{"compound": "C54 titanium digermanide(010)", "space_group": "Fddd, no. 70", "system": "thickness t = 4.3 Å", "method": "DFT-r2SCAN", "density of states within about 0.2 eV of the Fermi energy [states/eV per atom]": 0.608}
{"compound": "Re₃Al", "space_group": "Cmcm, no. 63", "system": "Ga incorporated on the Al sublattice, 1 of 6 replaced", "method": "WC", "remark": "doubtful: it includes the strain energy of another functional's geometry", "substitution energy [eV]": 0.3}
{"compound": "rhombohedral aluminium carbide(112̄0)", "space_group": "R3̄m, no. 166", "system": "thickness t = 5.0 Å", "method": "r²SCAN+D3(BJ)", "electron affinity (EA) [eV]": 4.3}
{"compound": "wurtzite indium(III) antimonide", "space_group": "P6₃mc, no. 186", "method": "SCAN", "calculated VBM–CBM gap [eV]": 0.0, "lab value": "InSb (zincblende, F-43m): band gap 0.17 eV (300 K)"}
{"compound": "TaMoN₂(101̄0)", "space_group": "P3̄m1, no. 164", "system": "thickness t = 5.0 Å", "method": "SevenNet-l3i5 (machine-learned potential)", "surface energy per unit area [J m-2]": 1.5}
{"compound": "Ru₂CoPtAl₄(110)", "space_group": "P4/mmm, no. 123", "system": "thickness t = 10.5 Å", "method": "DFT-r2SCAN", "calculated VBM–CBM gap [eV]": 0.0}
{"compound": "ordered Al₂Sn₀.₅Si₀.₅O₅", "space_group": "Amm2, no. 38", "method": "DFT-PBEsol", "average volume per atom [A^3/atom]": 10}
{"compound": "copper(II) oxide(101)", "space_group": "P4₂/mmc, no. 131", "system": "thickness t = 5.0 Å", "method": "PBE+D3(BJ)", "work function Φ [eV]": 5.7, "lab value": "CuO (C2/c): work function 5.34 eV (photoemission)"}
{"compound": "Ti₂CrN₃", "space_group": "Immm, no. 71", "system": "Bi incorporated on the Ti sublattice, 25% Bi-doped", "method": "DFT-PBEsol", "a-axis length [Å]": 3.085, "lattice constant b [Å]": 4.345, "lattice parameter c [Å]": 9.194, "avg. dopant–NN distance (6 neighbors) [Å]": 2.336, "change in cell volume per atom [%]": 14.19}
{"compound": "α′-CoFe", "method": "DFT-PBE", "a-axis length [Å]": 2.842, "lab value": "a = 2.86 Å (wairauite)"}
{"compound": "magnesium telluride(110)", "space_group": "F4̄3m, no. 216", "system": "thickness t = 11.5 Å", "method": "DFT (LDA)", "electron affinity (EA) [eV]": 3.7}
{"compound": "wurtzite aluminium phosphide(101̄0)", "space_group": "P6₃mc, no. 186", "system": "thickness t = 6.7 Å", "method": "PBEsol+D3", "ionization potential (IP) [eV]": 5.8}